Calculated properties

compound & symmetry & functional & theoretical energy band gap [eV] \\
\hline
Sc3AlN4 & R-3m, rhombohedral & HSE06 hybrid DFT & 1.25 \\
AgCu2Ti & F-43m & r2SCAN meta-GGA & 0.00 \\